DFT results

crystal  space group  theory  result
hexagonal La$_3$PdGa$_3$Ge$_2$  P$\bar{6}$2m  DFT (r2SCAN)  average Bader volume of La 22.8 Å^3; average Bader volume of Pd 22.1 Å^3; average Bader volume of Ga 20.4 Å^3; average Bader volume of Ge 26.8 Å^3
CaCu3Sn2  C2/m  DFT (r2SCAN)  average Bader volume of Ca 15.5 Å^3; average Bader volume of Cu 15.6 Å^3; average Bader volume of Sn 28.8 Å^3
rhombohedral ScCu$_9$Ga$_2$  R$\bar{3}$m  DFT (r2SCAN)  average Bader volume of Sc 11.4 Å^3; average Bader volume of Cu 13.0 Å^3; average Bader volume of Ga 15.7 Å^3
orthorhombic Cs$_2$MoSe$_4$  Pnma  r2SCAN+rVV10  average Bader volume of Cs 37.9 Å^3; average Bader volume of Mo 16.4 Å^3; average Bader volume of Se 39.7 Å^3